First-principles data

NaYF4 (sodium yttrium fluoride), thin (11-20)-oriented layer, approximately 8 Å thick, {110} in cubic notation, with antimony replacing the outermost yttrium by LDA -> electron affinity (EA) 2.07 eV
SrTiO3 (space group P4/mbm) by MACE-MPA-0+D3(BJ) (machine-learned potential) -> formation energy -3.39 eV per atom; vs observed: SrTiO3 (cubic, Pm-3m): formation enthalpy -1670.7 kJ/mol (298 K)
Al2GaInN4 (space group Cm) by PBE -> crystallographic density Dx 5.019 g/cm3, ⟨dNN⟩ 1.944 angstrom, a-axis length 11.95 angstrom, unit-cell edge length b 3.253 angstrom, lattice parameter c 5.659 angstrom, lattice angle β of the conventional cell 117.7 deg
MgZnTe2 (space group P3m1), neutral Zn vacancy (site 2 of 2), 32-atom cell by PBE -> theoretical largest Eg near the Fermi energy 1.301 eV, theoretical energy gap between occupied and unoccupied states 0.000 eV
In2O3 (indium oxide) (space group C2/m), (100) facet, 19.3 Å thick by PBE0+D3(BJ) -> theoretical Eg^dir 2.990 eV; vs observed: bulk In2O3 (bixbyite, Ia-3): band gap 2.9 eV
Fe4LaP12 (space group Im-3), neutral missing iron atom, 34-site supercell by r2SCAN (remark: doubtful: the average over energy may be far from the value at the Fermi level itself, and can even change the other way) -> N(E) within ~0.4 eV of EF 0.209 states/eV per atom
Al3Ir2Rh (space group P-3m1) by MACE-MPA-0 (machine-learned potential) -> bulk modulus B 240 GPa
Ba2O6PbTi (space group P4mm) by SevenNet-0 (machine-learned potential) -> bulk modulus B 99 GPa
α-PbO2-type germanium dioxide, substitutional hydrogen impurity at the oxygen site, substitution level 1/16 by r2SCAN -> energy of substitution 5.03 eV
AgCs2F6Y(110) slab (space group Fm-3m), 6.6 Å thick by rev-vdW-DF2 -> theoretical band gap Eg 2.99 eV
schafarzikite-type NiO4Sb2, neutral missing nickel atom, 28-site supercell by LDA (remark: not the ground state) -> total spin magnetic moment of the cell 4 Bohr magnetons, maximum spin magnetic moment on a single atom 1.436 Bohr magnetons
tetragonal silicon disulfide (space group I-42d), substitutional arsenic impurity at the sulfur site, 6.25% As doping by PBE -> total spin magnetic moment of the cell 0.999 Bohr magnetons, maximum spin magnetic moment on a single atom 0.362 Bohr magnetons